{"formula": "NdCuCoP2", "sg": "I-4m2", "xc": "PET-OMat-S (machine-learned potential)", "remark": "without LO-TO splitting", "highest Γ-point phonon frequency [cm^-1]": 323}
{"formula": "Nb3Pd4", "sg": "I4/mmm", "xc": "MACE-MPA-0 (machine-learned potential)", "remark": "without LO-TO splitting", "highest Γ-point phonon frequency [cm^-1]": 182}
{"formula": "InMg2Pt2Zn", "sg": "P-4m2", "xc": "DFT (PBEsol)", "remark": "without LO-TO splitting", "highest Γ-point phonon frequency [cm^-1]": 277}
{"formula": "MnCo2Zn", "sg": "Fm-3m", "xc": "HSE06 hybrid DFT", "remark": "doubtful; without LO-TO splitting", "highest Γ-point phonon frequency [cm^-1]": 249}